| formula | symmetry | functional | product of resistivity and electron mean free path along the least favourable axis [×10⁻¹⁶ Ω m²] |
|---|---|---|---|
| Mg6Sb5 | R-3c | r2SCAN+rVV10 | 40.4 |